With ωB97X-D3(BJ), we obtain for the transition state of the gas-phase protolysis Ru(EtCp)(dmpd) + HI → Ru(EtCp)I + Hdmpd (singlet path, step 1 of 2; Hdmpd: 2,4-dimethyl-1,3-pentadiene, dmpd: 2,4-dimethylpentadienyl) a d(Ru–C) for the bond broken by the reaction of 2.14 angstrom, a Mayer bond index of the Ru-C bond that the reaction cleaves of 2.82, a d(H–I) for the bond broken by the reaction of 2.10 angstrom, a Mayer bond index of the H-I bond that the reaction cleaves of 0.47, a ruthenium–iodine distance for the bond that the reaction forms of 3.80 angstrom and a Mayer bond order of the Ru–I bond formed in the reaction of 0.11.
With ωB97X-D3(BJ), we obtain for an intermediate of the gas-phase protolysis Ru(dmpd)2 + HCl → Ru(dmpd)Cl + Hdmpd (singlet, whose only reacting bonds are the old Ru-C and the new H-C; Hdmpd: 2,4-dimethyl-1,3-pentadiene, dmpd: 2,4-dimethylpentadienyl) a d(Ru–C) for the bond broken by the reaction of 2.14 angstrom, a Mayer bond index of the Ru-C bond that the reaction cleaves of 2.33, a d(H–Cl) for the bond broken by the reaction of 2.17 angstrom, a Mayer bond index of the H-Cl bond that the reaction cleaves of 0.22, a ruthenium–chlorine distance for the bond that the reaction forms of 3.62 angstrom and a Mayer bond order of the Ru–Cl bond formed in the reaction of 0.11.
Calculations on gaseous Ru(CO)(PH3) (name: carbonyl(phosphine)ruthenium) with ωB97X-D3(BJ) (remark: a ground state's spin is unsure) yield a r(Ru-C) of 1.893 angstrom, a r(Ru-P) of 2.359 angstrom and an angle C-Ru-P of 177 degrees.
Calculations on the gas-phase reaction Ru(EtCp)(dmpd) + Si(OH)4 → Ru(OSi(OH)3)(dmpd) + EtCpH (second reactant: a molecular model of a silanol, in a model with no Si-H; surface modeled: silica; EtCpH: 1-ethylcyclopentadiene, dmpd: 2,4-dimethylpentadienyl) with ωB97X-D3(BJ) yield a bond length r(Ru–C) (reactant 1, reacting bond) of 2.18 angstrom, a MBO of the reacting Ru–C bond in reactant 1 of 2.23, a Hirshfeld stockholder charge of the first reactant's ruthenium atom of 0.34 e, a length of the reacting H–O bond in the second reactant of 0.96 angstrom and a Mayer bond order of the reacting H-O bond in the second reactant of 0.94.